Calculated properties

| Compound | Symmetry | Case | Theory | Result |
|---|---|---|---|---|
| γ-MoC | P-6m2 | (11-20) surface, 8.7 Å film | PET-OMat-S (machine-learned potential) | surface energy γ 3.5 J/m² |
| W<sub>3</sub>GeSi<sub>5</sub> | #42 | (010) surface, 13.8 Å thin film | r2SCAN+rVV10 | DOS near E<sub>F</sub> (about ±0.2 eV) 0.426 states/eV per atom |
| NbWMo2S8 | P-6m2 | - | optB88-vdW | formation energy per atom -1.1 eV per atom |
| Li<sub>2</sub>TaNbO<sub>6</sub> | #146 | - | PBE | calculated largest eigenvalue gap in the neighborhood of the Fermi level 3.542 eV; calculated energy separation between the highest filled and lowest empty states 3.542 eV |